{"compound": "HoPS4 (holmium thiophosphate)", "space_group": "I4_1/acd", "method": "DFT (r2SCAN)", "shear modulus [GPa]": 26.0, "Young's modulus [GPa]": 65.7, "Poisson ratio": 0.26, "density [g/cm³]": 3.96, "hydrostatic bulk modulus [GPa]": 45.7, "universal anisotropy index": 0.27}
{"compound": "Ca3Fe2O5Br2", "space_group": "I4/mmm", "method": "r2SCAN+U+rVV10 shifted to the HSE06 gap", "refractive index at 589 nm (across c)": 2.10, "refractive index at 589 nm (along c)": 2.06}
{"compound": "ordered MoAs0.5P1.5", "space_group": "Cm", "method": "DFT (r2SCAN)", "mean Bader basin volume (Mo) [Å³]": 13.5, "mean Bader basin volume (As) [Å³]": 17.5, "mean Bader basin volume (P) [Å³]": 15.8}
{"compound": "Sc6Ir2In", "space_group": "Immm", "method": "DFT (r2SCAN)", "absorption of a small sphere in water (400 to 700 nm) [μm²/μm³]": 17, "absorption of a small sphere in water (700 to 1350 nm) [μm²/μm³]": 5.3}
{"compound": "In3GaF6", "space_group": "Fm-3m", "method": "DFT (r2SCAN)", "density [g/cm³]": 4.98}
{"compound": "Li13In3", "space_group": "Fd-3m", "method": "DFT (r2SCAN)", "colour CIELAB (L*)": 86, "colour CIELAB (a*)": 7, "colour CIELAB (b*)": 16, "colour CIELAB (C*)": 18}
{"compound": "La6GeP2Te3", "space_group": "C2/m", "method": "r2SCAN+rVV10", "band centre from the Fermi level (filled shells, Ge 4p) [eV]": -1.30, "electrons per atom (filled shells, P 3p)": 3.8, "band centre from the Fermi level (filled shells, P 3p) [eV]": -2.57, "electrons per atom (filled shells, Te 5s)": 1.6, "band centre from the Fermi level (filled shells, Te 5s) [eV]": -11.76, "electrons per atom (filled shells, Te 5p)": 4.4}
{"compound": "PdCu3Au3", "space_group": "R-3", "method": "DFT (r2SCAN)", "colour CIELAB (L*)": 81, "colour CIELAB (a*)": 1, "colour CIELAB (b*)": 6, "colour CIELAB (C*)": 6}
{"compound": "Li3VSe2S2", "space_group": "Cmm2", "method": "r2SCAN+rVV10", "distance to the next valence band [eV]": 0.01}
{"compound": "Mg3Zr2In3", "space_group": "Pmmm", "method": "DFT (r2SCAN)", "mean Bader basin volume (Mg) [Å³]": 8.0, "mean Bader basin volume (Zr) [Å³]": 24.0, "mean Bader basin volume (In) [Å³]": 33.1}
{"compound": "Ca4Zn3Ge", "space_group": "R-3m", "method": "DFT (r2SCAN)", "mean Bader basin volume (Ca) [Å³]": 15.0, "mean Bader basin volume (Zn) [Å³]": 31.3, "mean Bader basin volume (Ge) [Å³]": 38.6}
{"compound": "ordered BaZn2Ge1.5Si0.5", "space_group": "P-4m2", "method": "DFT (r2SCAN)", "electrons per atom (filled shells, Ge 4p)": 3.9, "band centre from the Fermi level (filled shells, Ge 4p) [eV]": -2.48, "electrons per atom (filled shells, Si 3p)": 3.4, "band centre from the Fermi level (filled shells, Si 3p) [eV]": -2.75}